Computed values

HSE06 run on rutile GeO2 [P42/mnm, No. 136], interstitial Ar atom (remark: the guest may have taken a host atom's site) finished: shortest Ar–Ge bond length, q = +2 = 2.26 Å